Computed values

O at the asymmetric 52.2° grain boundary (3 -4 0)/(2 -11 10) (Σ75) in CsCl-type RuAl, lowest arrangement found, 3.0 solute atoms per nm² | DFT-r2SCAN (remark: not checked against measurements) | mean energy change per solute atom on segregation from its lowest-energy site in bulk RuAl (negative if trapped): -1.57 eV
hydrogenated amorphous silicon carbonitride (a-SiCN:H, 39 at.% H, Si₃₆N₂₂C₂₈H₅₄ cell), reaction Si-CH3 + HBr → Si-Br + CH4 of one molecule with one Si-CH3 bond, at one 1.87 Å bond picked for a low product, with the attacked Si bonded to 2 N and 2 C, and the leaving C to 3 H and 1 Si at angles of 110°, 111° and 113° to the bond, with the molecule beside it, before it reacts | r²SCAN+rVV10 (remark: the glass is a bond-switching model) | Bader effective charge of the Si being attacked: 2.93 e | net Bader charge on the departing C: -0.71 e | Bader charge of the bromine from the molecule: -0.17 e | net Bader charge on the transferring H: 0.16 e
Ir4/Cu(100), unreacted adsorbed state | RPBE (remark: the same calculation in r2SCAN+rVV10 missed its lab check; a larger cell may hold a lower, longer shape) | energy of the heaped or upright form less the flat-lying form: 1.23 eV
bulk P4mm BaTiO₃, at -2.2% biaxial strain in its (001) plane | r²SCAN+rVV10 (remark: not checked against measurements) | spontaneous polarization normal to (001): 46.3 μC/cm²
F substituting for Se in free-standing monolayer 1T-SnSe₂ | r²SCAN+rVV10 (remark: depends on the cell's size; not checked against measurements) | formation energy for charge state q = 0, with μ_Se from solid Se and the other species referenced to F₂ gas: -2.47 eV
decomposition of adsorbed (CH₃)₂NNH₂ to adsorbed N(CH₃)₂ and adsorbed NH₂ on Ir(111) with 9.7 preadsorbed F atoms per nm², cell cross-section 1.03 nm^2 | harmonic transition-state theory on r²SCAN+rVV10//rev-vdW-DF2 (remark: the same calculation in rev-vdW-DF2 missed its lab check on clean surfaces' barriers; the barrier may be too low, as DFT didn't follow the whole path; any barrier to entering the layer is left out) | decadic logarithm of the reactive sticking coefficient at 300 °C in the absence of blocking by the layer: 0.0
amorphous Si₃N₄ with surface densities of 4.3 NH₂ and 4.3 NH per nm², reaction C6H4N3* + H2O → benzotriazole + OH* at a full inhibitor layer of benzotriazole (bound by benzotriazole + NH2* → C6H4N3* + NH3; 3.4 per nm²), simulation cell cross-section 1.16 nm² | r²SCAN+rVV10 (remark: one patch of a glass that a learned potential made; the saddle covers only part of the step; the slab has a lower form; the top comes before the co-reactant splits) | dTS(H–N) of the bond formed in the reaction: 1.86 Å | dTS(O–Si) of the bond formed in the reaction: 2.30 Å | dTS(O–H) of the bond cleaved in the reaction: 0.97 Å | dTS(N–Si) of the bond cleaved in the reaction: 1.99 Å | minimum possible magnitude of the transition state's imaginary frequency: 163 cm⁻¹ | zero-point correction to the TS energy referenced to the separated reactants: 0.11 eV
a-In–Ga–Zn–O with cation ratio In:Ga:Zn = 1:1:2, O atom (bonded to 1 In, 1 Ga and 1 Zn; 3.79 Å from the defect) at interstitial H (charge -1; as a hydroxyl; nearest metals Zn at 2.5 Å, In at 2.6 Å, Zn at 2.6 Å, Zn at 2.9 Å and Zn at 3.0 Å) | DFT-r2SCAN (remark: such values missed their lab check; a learned potential made the glass; it may ionize in a larger cell; metals trap two of the electrons, and in HSE06 such forms are almost never as stable as charge +1; includes a lasting rearrangement of the glass; the sign means little, as η is near 1) | ¹⁷O quadrupole coupling C_Q (eQV_zz/h): 2.71 MHz | electric-field-gradient (EFG) asymmetry η: 0.96